First-principles data

| Crystal | Space group | Method | Calculated smallest direct gap [eV] |
|---|---|---|---|
| Zr2PbBaO6 | P4/mmm, No. 123 | PBEsol | 3.536 |
| Rb3HI2 | P4/mmm, No. 123 | PBE+D3 | 3.285 |